Simulation summary

| crystal | space group | case | method | remark | result |
|---|---|---|---|---|---|
| CrTa2Se4Te2 | P3m1 | chlorine atom occupying a selenium lattice site (Cl_{Se}) (site 4 of 4), with 6.25% chlorine | SCAN+rVV10 | doubtful: the cells may be in different spin or electronic states, so their differences needn't come from the stated change | cell spin magnetic moment 11.73 Bohr magnetons |
| awaruite (FeNi3) | - | hafnium atom occupying a nickel lattice site (Hf_{Ni}), 1 of 24 replaced | r2SCAN meta-GGA | doubtful | cell spin magnetic moment 39.05 Bohr magnetons |
| NiMnAc2O6 | C2/m | neutral vacancy on the nickel sublattice (V_{Ni}), cell size N_atoms = 40 | r²SCAN+rVV10 | - | cell spin magnetic moment 16 Bohr magnetons; largest on-site spin moment 2.696 Bohr magnetons |
| potassium trichloride | P-1 | tellurium atom occupying a chlorine lattice site (Te_{Cl}) (4-fold site), 1 of 24 replaced | r²SCAN+D3(BJ)-ATM | - | cell spin magnetic moment 1 Bohr magnetons; largest on-site spin moment 0.401 Bohr magnetons |
| MgMnCr4Se8 | I-4m2 | Co substituting for Cr, 1 in 8 | SCAN+rVV10 | - | cell spin magnetic moment 31 Bohr magnetons; largest on-site spin moment 4.337 Bohr magnetons |
| AlIn6P7 | Cm | neutral vacancy on the phosphorus sublattice (V_{P}) (site 4 of 4), cell size N_atoms = 28 | DFT (PBEsol) | doubtful: the moment doesn't fit the electron count, so bands are partly filled on this k-mesh | cell spin magnetic moment 0.853 Bohr magnetons; largest on-site spin moment 0.061 Bohr magnetons |
| NaK2BP2 | C2/m | neutral vacancy on the potassium sublattice (V_{K}) (8-fold site), cell size N_atoms = 36 | MS1 | doubtful: the moment doesn't fit the electron count, so bands are partly filled on this k-mesh | cell spin magnetic moment 0.720 Bohr magnetons; largest on-site spin moment 0.077 Bohr magnetons |
| AgAlS2 | P3m1 | Nb substituting for Ag, 1 in 9 | AM05 | - | cell spin magnetic moment 3.91 Bohr magnetons; largest on-site spin moment 1.807 Bohr magnetons |
| magnesium orthosilicate | Fd-3m | cobalt atom occupying a silicon lattice site (Co_{Si}), 1 of 8 replaced | r²SCAN+rVV10 | - | cell spin magnetic moment 5 Bohr magnetons; largest on-site spin moment 3.132 Bohr magnetons |
| wolframite-type magnesium tungstate | - | silicon atom occupying a tungsten lattice site (Si_{W}), 1 of 4 replaced | DFT (PBEsol) | - | cell spin magnetic moment 2 Bohr magnetons; largest on-site spin moment 0.509 Bohr magnetons |
| ordered Cd0.25Hg0.75Se | I-42m | arsenic atom occupying a selenium lattice site (As_{Se}), 1 of 16 replaced | r2SCAN meta-GGA | doubtful: the moment doesn't fit the electron count, so bands are partly filled on this k-mesh | cell spin magnetic moment 0.500 Bohr magnetons; largest on-site spin moment 0.117 Bohr magnetons |
| Mg2CuAs2O8 | P-1 | neutral F interstitial, 26-atom cell | mTASK | - | cell spin magnetic moment 1.001 Bohr magnetons; largest on-site spin moment 0.700 Bohr magnetons |
| Ga2Al4N3P3 | Cm | neutral Al vacancy (site 4 of 4), 48-atom cell | r2SCAN meta-GGA | doubtful | cell spin magnetic moment 0.333 Bohr magnetons; largest on-site spin moment 0.032 Bohr magnetons |
| rock-salt magnesium selenide | Fm-3m | vanadium atom occupying a magnesium lattice site, 1 of 16 replaced | r2SCAN meta-GGA | - | cell spin magnetic moment 2.999 Bohr magnetons; largest on-site spin moment 2.630 Bohr magnetons |
| CoHgC4N4S4 | C2 | neutral cobalt interstitial (Co_{i}), cell size N_atoms = 28 | mBEEF | - | cell spin magnetic moment 7.001 Bohr magnetons; largest on-site spin moment 2.595 Bohr magnetons |
| ZnCd5STe5 | P3m1 | neutral vacancy on the cadmium sublattice (V_{Cd}) (site 4 of 5), cell size N_atoms = 36 | r2SCAN meta-GGA | doubtful: the moment doesn't fit the electron count, so bands are partly filled on this k-mesh | cell spin magnetic moment 0.720 Bohr magnetons; largest on-site spin moment 0.070 Bohr magnetons |